{"formula": "SrMo2Si2C", "sg": "P4/mmm, tetragonal", "case": "neutral H interstitial (H_i), 24-atom cell, from the pure elements", "xc": "N12", "remark": "doubtful: it includes the strain energy of another functional's geometry", "formation enthalpy [eV]": 0.30}